O vacancy with added F near the amorphous HfO2/amorphous In3GaZn2O8 interface (within non-crystalline In3GaZn2O8, 2.9 Å from interface no. 1) was studied in HSE06 hybrid DFT (remark: one site in one model; includes a wider rearrangement of the stack; a lower structure may be missing; not checked against measurements), where its E_bind (> 0 if bound) relative to interstitial F 5.4 Å into amorphous In3GaZn2O8, EF at VBM (a-In3GaZn2O8) equals -0.87 eV, its F dissociation energy to interstitial F 5.4 Å into a-In3GaZn2O8, EF at mid-gap of a-In3GaZn2O8 equals 1.40 eV and its F binding energy relative to interstitial F 5.4 Å into a-In3GaZn2O8, positive if bound, EF at the CBM of a-In3GaZn2O8 equals 1.92 eV.